First-principles data

We ran r2SCAN+rVV10 on monoclinic PdSe2 [#14] (+2% biaxial strain in the (001) plane, other dimensions held) and found that its calculated electronic band gap is 0.38 eV. In experiments on PdSe2 (orthorhombic, Pbca), the band gap is 0.4 eV (polycrystal, thermal gap, p-type).